formula; space group; case; method; remark; theoretical Eg [eV]; measured
hexagonal CaCo3B2; P6/mmm, hexagonal; -; PBEsol; -; 0.00; -
trigonal Sc2O2S; P-3m1, trigonal; -1.5% equibiaxial strain in (0001); PBEsol; -; 1.86; -
zinc-blende GaSb; F-43m; at 2 GPa; LDA; -; 0.32; GaSb (cubic, F-43m) at ambient pressure: band gap 0.72 eV (300 K)
tetragonal Ru2AlSn; P4/mmm, tetragonal; -; HSE06; -; 0.00; -
rhombohedral FrPtF6; R-3m, rhombohedral; +1% equibiaxial strain in (0001); HSE03; -; 0.00; -
anti-ThCr2Si2-type Er2BiO2; I4/mmm, tetragonal; -; r2SCAN; -; 0.00; -
brownmillerite Sr2In2O5; Ima2, orthorhombic; +1.6% strain along [100], no Poisson relaxation; HSE06; -; 2.25; -
L12 MnNi3; Pm-3m; +2% uniaxial strain along [110]; HSE12s; doubtful: the cell isn't fully relaxed; 0.00; unstrained MnNi3 (ordered fcc, Pm-3m): band gap 0 eV (metallic, no gap)